{"formula": "trigonal AuSnSb", "sg": "P3m1, #156", "case": "at p = 6 GPa", "xc": "r²SCAN", "change in volume [%]": -7.093}